{"formula": "CaMg2Bi2", "sg": "P-3m1, no. 164", "xc": "r2SCAN+rVV10", "ΔE for the lowest-energy site swap of two unlike atoms [eV]": 1.38}